r²SCAN predicts that CoCu [P-6m2, No. 187] has a D(E) averaged from about 0.2 eV below to about 0.2 eV above E_F of 0.544 states/eV per atom, a mean Fermi velocity ⟨v_F⟩ of 5.190 10⁵ m/s, a near-E_F spin polarization of -47.15 % and a maximum atom-resolved spin moment of 1.918 μ_B. PBE gives a (010) slab of W2MoGe2Si4 [Imm2, No. 44] (9.8 Å slab) a D(E) averaged from about 0.2 eV below to about 0.2 eV above E_F of 0.569 states/eV per atom. LDA predicts that a sheet of NbSe2 [P63/mmc] (4 layers) has a D(E) averaged from about 0.2 eV below to about 0.2 eV above E_F of 0.861 states/eV per atom. PBE gives the (10-10) surface of C14 SrMg2 [P63/mmc] (11.2 Å film) a D(E) averaged from about 0.2 eV below to about 0.2 eV above E_F of 0.905 states/eV per atom.